DFT results

1. H-covered Ge(110) surface, apart from the reacting sites, reaction Si3H8(g) → Si3H7* + H* (dissociative adsorption) at two bonded surface atoms (bare Ge and bare Ge), A = 1.36 nm² per surface cell: r²SCAN+rVV10 new Si-Ge bond length in the product 2.39 Å, new H-Ge bond length in the product 1.54 Å
2. beta-gallium oxide, Zn on the Ga site adjacent to F on the O site, charge +1, spin 1/2, on the Ga site with 4 O at a mean 1.84 Å and the O site with 3 Ga at a mean 1.91 Å, about C1 symmetry, nucleus: Zn with 3 O at 1.86 to 1.96 Å and 1 F at 2.02 Å, part of the defect, 1.96 Å from the atom with the most spin: PBEsol on HSE06 geometries (remark: the sign means little, as η is near 1) eQV_zz/h (⁶⁷Zn) 31.1 MHz
3. a Si dangling bond (backed by three O) near the interface of SiO2 on Si0.75Ge0.25(110) strained to Si, 4.3 Å into the amorphous SiO2 from interface 2, total charge 0, reaction: Si-H + NH3 → Si-NH2 + H2: HSE06 hybrid DFT (remark: one path at one site in one model; an end point may not be fully relaxed; may include a change elsewhere in the stack; the path dips below its start; the reactants have a lower arrangement; not checked against measurements) relative energy of the initial configuration (zero: neutral passivated defect alone + gaseous NH3) 0.85 eV
4. zinc-blende GaAs in F-43m, Si on As's site next to interstitial H, in its lowest form at each charge: HSE06 hybrid DFT minimum principal component of the elastic dipole tensor for q = 0 (positive = expansive) 3.2 eV, middle principal value of the elastic dipole tensor Pij at q = 0 (positive = expands the crystal) 3.2 eV, maximum eigenvalue of the elastic dipole tensor Pij for q = 0 (positive = expansive) 6.2 eV
5. one CH4 molecule on free-standing monolayer 1H-MoS2, one-ring hole (three Mo plus three S columns): rev-vdW-DF2 on r²SCAN+rVV10 geometries (remark: r2SCAN+rVV10 missed its lab check on the few such cases measured; the empty sheet may be in a higher spin state; the well may be in a higher spin state; the molecule can also react with the sheet) E(physisorbed system) − E(clean surface) − E(free adsorbate) -0.340 eV
6. Nb_Mo in a-MoN, mean across local environments, one per site: r2SCAN meta-GGA (remark: not checked against measurements; a learned potential made the glass) substitution energy relative to bulk Nb and bulk Mo -1.18 eV
7. amorphous Ga-Zn-O with Ga:Zn = 2:1, Ga atom (bonded to 4 O at 1.81 to 1.92 Å), quenched sample no. 7, free of defects: LAK on r²SCAN geometries (remark: such values missed their lab check; a learned potential made the glass) NQCC C_Q for Ga-71 -23.3 MHz
8. substitutional Cu (Ni site) at the (101) twin boundary of NiSi in the MnP structure, 1.98 solute atoms/nm²: r2SCAN meta-GGA (remark: a lower structure may exist) min. Cu-Si interatomic distance, d_min 2.31 Å, min. Cu-Ni interatomic distance, d_min 2.53 Å, Bader charge of the Cu solute -0.03 e, expansion normal to the boundary relative to the clean boundary 0.07 Å